Calculated properties

When triclinic Sc11Ga20TcO48 (No. 1) is calculated with r²SCAN, the total magnetic moment per atom is 0.03 μB per atom. When hexagonal TiVSiC (No. 187) is calculated with r²SCAN (remark: the magnetic order is undecided), the total magnetic moment per atom is 0.00 μB per atom. When orthorhombic Ca25Mg7O32 (No. 69) is calculated with r2SCAN0, the total magnetic moment per atom is 0.00 μB per atom. When BiSc23Al40O96 (C222) is calculated with r²SCAN, the total magnetic moment per atom is 0.00 μB per atom.